Simulation summary

compound  space group  system  theory  remark  result
RuSi  Pm-3m  Sb migration by the vacancy mechanism, on Si's site, paired with a vacancy of Si  r2SCAN  -  Bader charge on Sb in the most stable configuration 0.63 e; magnetic moment of Sb in the lowest-energy state 0 μ_B; ground-state relaxation volume 3.6 Å³; shortest Sb-Ru distance in the lowest-energy state 2.57 Å; shortest Sb-Si distance in the lowest-energy state 2.98 Å
amorphous phase of In-Ga-Zn-O with 3:1:1 cation stoichiometry  -  O atom (bonded to 4 In; 2.73 Å from the defect) at interstitial H (charge +1; as a hydroxyl; nearest metals Ga at 2.4 Å, In at 2.6 Å, In at 2.7 Å, Zn at 2.8 Å and In at 3.0 Å)  r2SCAN  such values missed their lab check; a learned potential made the glass; the sign means little, as η is near 1  electric quadrupole coupling constant C_Q of the O-17 nucleus 2.08 MHz; quadrupole asymmetry parameter η 0.99
monoclinic zirconia  P2<sub>1</sub>/c  osmium at the zirconium position, charge -3, spin 1/2, about C1 symmetry, nucleus: Zr with 7 O at 2.06 to 2.22 Å, 3.55 Å from the atom with the most spin  PBEsol on HSE06 geometries  not checked against measurements; this charge is never the stable one  ⁹¹Zr quadrupole coupling constant C<sub>Q</sub> -17.8 MHz
AlCTa<sub>2</sub>  P6<sub>3</sub>/mmc  beryllium diffusion by exchange with a vacancy, substitutional on the Al site, paired with V_Al  RPBE on r²SCAN geometries  not checked against measurements  E<sub>b</sub>(solute–vacancy), with E<sub>b</sub> > 0 for attraction -0.06 eV